{"formula": "Sr2NiH4", "sg": "I4/mmm", "xc": "DFT (r2SCAN)", "atomic volume [Å^3/atom]": 14.4}
{"formula": "cubic CeCs2I6", "sg": "Fm-3m", "case": "(111) facet, 6.8 Å thick layer", "xc": "DFT-PBEsol", "γ_surf [J/m2]": 0.05}
{"formula": "tetragonal AuCuIn4", "sg": "P4/mmm", "xc": "DFT (LDA)", "D(E) averaged from about 0.4 eV below to about 0.4 eV above EF [states/eV per atom]": 0.319}
{"formula": "orthorhombic Ag2GeTe3", "sg": "Cmc21", "case": "(010) facet, 3.8 Å thick layer", "xc": "hybrid DFT (HSE06)", "calculated minimum direct band gap [eV]": 1.996}
{"formula": "tetragonal N4Ti4V", "sg": "I4/m", "case": "Mo substituting for vanadium, 1 of 4 replaced", "xc": "DFT-PBEsol", "D(E) averaged from about 0.4 eV below to about 0.4 eV above EF [states/eV per atom]": 0.434}
{"formula": "monoclinic BeCuSeTe", "sg": "Cc", "xc": "hybrid DFT (HSE06)", "calculated band gap [eV]": 0.00}
{"formula": "trigonal Cs2F6Pb", "sg": "P-3m1", "case": "(11-20) facet, 9.6 Å thick layer", "xc": "DFT (r2SCAN)", "IP [eV]": 8.56}
{"formula": "orthorhombic C2CaFeMn", "sg": "Fdd2", "xc": "TM", "remark": "doubtful: it includes the strain energy of another functional's geometry", "ΔH_mix relative to CaFe2C2 (Fddd) and CaMn2C2 (Fddd) [meV per atom]": 6.899}
{"formula": "orthorhombic GeO", "sg": "Pca21", "xc": "HLE16", "calculated band gap [eV]": 2.84}
{"formula": "monoclinic Cu4NaO12Te2Tl3", "sg": "C2/m", "case": "Pb substituting for Tl (site 2 of 2), 1 of 6 replaced", "xc": "DFT (r2SCAN)", "remark": "not the ground state", "lattice constant a [Å]": 12.90, "cell length b [Å]": 9.425, "cell length c [Å]": 5.276, "average distance from the impurity site to the 6 nearest atoms [Å]": 2.641, "relative change in mean atomic volume [%]": 0.130}
{"formula": "TiRh2Si", "sg": "I4/mmm", "case": "neutral Si-on-Rh antisite, 32-atom cell, from the pure elements", "xc": "DFT-PBEsol", "energy of formation [eV]": 2.09}
{"formula": "Ta2AgF12", "sg": "P-1", "case": "sheet, 2 layers", "xc": "DFT (LDA)", "cleavage energy Ecl [J/m2]": 0.35}
{"formula": "MgCdZn5O7", "sg": "R3m", "case": "neutral Cd-on-Zn antisite (site 3 of 5), 42-atom cell", "xc": "hybrid DFT (HSE06)", "avg. 1NN radial relaxation around the defect (+ outward, − inward) [Å]": 0.170, "largest host-atom relaxation distance [Å]": 0.175}
{"formula": "monoclinic CoNb2Si2", "sg": "C2/m", "case": "Al substituting for Co, 1 of 6 replaced", "xc": "hybrid DFT (HSE06)", "remark": "doubtful: it includes the strain energy of another functional's geometry", "ΔE_sub [eV]": 0.90}
{"formula": "CaAuZn2Ge", "sg": "I4mm", "xc": "vdW-DF3-opt1", "D(E) averaged from about 0.4 eV below to about 0.4 eV above EF [states/eV per atom]": 0.335}
{"formula": "rhombohedral CsF3Ni", "sg": "R3m", "case": "Co substituting for Ni (site 1 of 2), 1 of 6 replaced", "xc": "DFT-PBEsol", "total spin magnetic moment of the cell [μB]": 5, "maximum atom-resolved spin moment [μB]": 2.590}